Formula & Symmetry & Case & Method & Remark & Result \\
\hline
CdSbP & C2 & - & r2SCAN+rVV10 & - & mass density 5.58 g/cm^3; ΔE vs. competing phases 64 meV/atom; E$_{coh}$ per atom 2.60 eV per atom \\
YSc$_2$N$_3$ & C2/m & - & TASK & - & calculated smallest vertical gap minus fundamental gap at the TASK level 0.73 eV \\
Gd$_3$MgO(100) surface & Pm-3m & - & RPBE & - & RPBE-calculated hydrogen adsorption energy ΔE_H* -0.56 eV \\
Hf$_2$ZrAs(110) surface & P4$_2$/n & - & r2SCAN & on (110), with the saddle 0.41 eV below the gas & DFT-r2SCAN reaction barrier for NH$_3$ dissociation starting from the free molecule and clean surface 0.00 eV \\
Sc4InN3 & P63/mmc & neutral In vacancy, In-rich & r2SCAN & - & ΔE$_f$ 2.24 eV \\
ordered Mg$_{0.5}$Zn$_{0.5}$S & Pna2$_1$ & neutral V$_{\mathrm{Zn}}$ & r2SCAN+rVV10 & - & change in total supercell magnetisation on introducing a vacancy 0.00 μ_B \\
Ca$_3$CoScO$_6$ & R-3c & - & r2SCAN & - & formation energy per atom -2.98 eV per atom \\
Ca3MoO6 & R-3 & - & r2SCAN & without LO-TO splitting & highest phonon wavenumber at q = 0 (without LO–TO splitting) 778 cm⁻¹ \\
Hf$_3$TaC$_4$(110) surface & P4/mmm & - & r2SCAN & on (110), O next to Hf, H to C & r2SCAN energy of H$_2$O fragments coadsorbed on neighboring sites -1.27 eV \\
antiperovskite La$_3$AlN(110) surface & Pm-3m & - & r2SCAN+rVV10 & - & γ$_{surf}$ 1.14 J/m2 \\
CaGeO$_3$ (calcium metagermanate) & P2$_1$/c & - & HSE06 & - & calculated minimum vertical gap between the valence and conduction bands 5.16 eV \\
ordered Mg$_{0.8}$Cd$_{0.2}$Te(10-10) surface & P3m1 & - & r2SCAN+rVV10 & - & depth of the conduction band minimum below the vacuum level in semilocal DFT 3.71 eV; ionization energy (IE) calculated with a semilocal XC functional 5.83 eV \\
scheelite-type neodymium orthoarsenate & - & - & r2SCAN & - & formation energy per atom -2.57 eV per atom \\
Ca2Rh2Al & Immm & - & r2SCAN & - & cell volume per atom 20.4 A^3/atom \\
Ba$_2$SrTeO$_6$ & R-3 & - & HSE06 & - & calculated minimum vertical gap between the valence and conduction bands 5.54 eV; calculated band gap including spin-orbit coupling 5.38 eV; mass density 6.15 g/cm^3; ΔE vs. competing phases -42 meV/atom \\
CuHg$_2$GaSe$_4$ & I-42m & - & HSE06+D3 & - & formation energy per atom -0.42 eV per atom \\